Within mBEEF, WVGe (P4/nmm) is found to have an energy of formation of 0.00 eV/atom.

Within rev-vdW-DF2, La2SbBr2 (P-3m1) is found to have an energy of formation of -1.79 eV/atom.

Within HSE06, Ni2Co3Mn3 (Immm) (remark: doubtful: the cell isn't fully relaxed) is found to have an energy of formation of -0.11 eV/atom.

Within OFR2, strontium nitride chloride (Fd-3m) (remark: doubtful: it includes the strain energy of another functional's geometry) is found to have an energy of formation of -1.57 eV/atom.